Formula  Case  Method  Remark  Activation barrier (from the adsorbed state) [eV]  Transition-state energy (relative to the separated reactants) [eV]  Reverse barrier [eV]  Overall barrier (largest rise from any state to a later one) [eV]
α-cristobalite SiO2(101) with 4.9 F per nm²  etch step (*O)2SiF2 + CF3(g) → (*O)SiF2• + *OCF3 (CF3• breaking the Si-O back bond, from the O side; once the site has reacted with 1 HF), 1.63 nm² cell  HSE06-D3(BJ)//r²SCAN+rVV10 with a ωB97M-V cluster correction  r2SCAN+rVV10 missed its lab check on barriers; a lower path may exist; other bonds change too; semilocal DFT tends to lower or remove radicals' barriers  2.89  2.74  2.71  2.89